Within PBE0-D3(BJ)//ωB97X-D3(BJ), H atom loss on electron ionization of gaseous PH2(SiH3) leaving a rearranged PH(SiH3)⁺ cation and 2 free electrons (remark: not checked against measurements) is found to have an E_th (thermochemical, 0 K) of 11.07 eV. Silver diffusion by exchange with a vacancy in cobalt disilicide in Fm-3m (Co-site species + V_Co pair, chemical-potential range cut off by elemental precipitation or spontaneous vacancies, stability against other compounds not imposed) was studied in optB86b-vdW on r2SCAN geometries (remark: the same calculation in r2SCAN missed its lab check; an upper bound; diffusion in real samples may be far faster), where its activation energy for diffusion including vacancy formation in the cobalt-rich limit equals 4.16 eV and its activation energy for diffusion including vacancy formation in the silicon-rich limit equals 2.82 eV.